Simulation summary

second variant of the Σ17(410) grain boundary in copper with the atom at the spacious site removed by r2SCAN → energy of segregation per defect -1.57 eV, boundary energy γ 0.973 J/m2, excess volume V_ex 0.306 Å, grain boundary specific resistivity 0.1263 fΩ m²